DFT results

formula & space group & theory & result & experimental value \\
\hline
scandium orthovanadate & Cmcm & r2SCAN & hull distance 13 meV atom⁻¹; E_coh 6.47 eV atom⁻¹; density ρ 3.40 g cm⁻³ & ScVO4 (I41/amd): density 3600 kg/m³, or 3.6 g/cm³ \\
Na2Cu2TeO6 & C2/m & r2SCAN & hull distance 0.0 meV atom⁻¹; E_coh 3.94 eV atom⁻¹; density ρ 4.88 g cm⁻³; ΔEf with SOC -1.274 eV atom⁻¹ & - \\
YScO2Se & P2_1/m & r2SCAN & hull distance 5 meV atom⁻¹; E_coh 6.60 eV atom⁻¹; density ρ 4.73 g cm⁻³ & - \\
CuIrF6 & P-1 & r2SCAN & hull distance 0.0 meV atom⁻¹; E_coh 3.77 eV atom⁻¹; density ρ 6.32 g cm⁻³; ΔEf with SOC -1.757 eV atom⁻¹; spin-orbit-corrected cohesive energy E_coh 3.70 eV atom⁻¹ & - \\
Na3WO4Cl & P4/nmm & r2SCAN & hull distance 3 meV atom⁻¹; E_coh 4.93 eV atom⁻¹; density ρ 3.95 g cm⁻³; ΔEf with SOC -2.277 eV atom⁻¹ & - \\
cubic trizinc dinitride & - & r2SCAN & hull distance 0.0 meV atom⁻¹; E_coh 2.83 eV atom⁻¹; density ρ 6.49 g cm⁻³ & density 6.22 g/cm³ (cubic, 298 K) \\
Sc2Se2S & Immm & r2SCAN & hull distance 35 meV atom⁻¹; E_coh 5.22 eV atom⁻¹; density ρ 4.01 g cm⁻³ & - \\
CdGaSbTe & R3m & r²SCAN+rVV10 & hull distance 42 meV atom⁻¹; E_coh 2.73 eV atom⁻¹; density ρ 5.72 g cm⁻³; ΔEf with SOC -0.315 eV atom⁻¹ & - \\